Calculated properties

We ran LAK with a full core hole on r²SCAN geometries on an O atom (neighbours Ga at 1.80 Å (which has 4 O), Zn at 1.99 Å (4 O), Zn at 2.04 Å (5 O)) in amorphous InGaZnO4 (defect-free, quenched sample 1, rearranged to a lower form, 1 eV broadening, energy scale calibrated to ZnO's measured peak) (remark: not checked against measurements; a learned potential made the glass) and found that its peak cross-section of the O K-edge absorption (1st of 2 peaks) is 0.93 Mb and its peak cross-section of the O K-edge absorption (2nd of 2 peaks) is 0.88 Mb.